DFT results

CaLaAuCu (space group F-43m), neutral Au vacancy, 32-atom cell
functional: r²SCAN
density of states within about 0.4 eV of the Fermi level: 0.673 states/eV per atom

Mg3Y3Au2Ag (space group P-62m, no. 189)
functional: GGA-PBEsol
density of states within about 0.4 eV of the Fermi level: 0.775 states/eV per atom

MnAl (space group Pm-3m, no. 221), Sn replacing Mn, 1 in 16
functional: GGA-PBEsol
density of states within about 0.4 eV of the Fermi level: 0.961 states/eV per atom
spin polarisation near the Fermi level: -65.92 %
largest spin moment on one atom: 2.559 μB

VMoO5 (space group Cm, no. 8), N replacing O (next to 1 Mo), 1 in 20
functional: r²SCAN
density of states within about 0.4 eV of the Fermi level: 0.203 states/eV per atom